First-principles data

Task: estimate the r2SCAN+D3(BJ) result for a sheet of InBiPBr (two layers, parallel, Bi over Br) (remark: doubtful).
Answer: electronic density of states near the Fermi level (within about 0.2 eV) 0.200 states/eV per atom

Q: What does DFT-LDA give for a 2D form of zirconium monochloride (ZrCl) (bilayer, parallel stacking, Cl over Zr) (remark: doubtful)?
A: The electronic density of states near the Fermi level (within about 0.2 eV) is 0.251 states/eV per atom.